DFT results

At the DFT (r2SCAN) level, a (110)-oriented Ag2BeSnS4 surface (I-42m, #121) (remark: may be polar) shows a surface energy of 0.5 J/m2.

At the r²SCAN+rVV10 level, a (001)-oriented t-LaNbO4 surface shows a surface energy of 1.0 J/m2.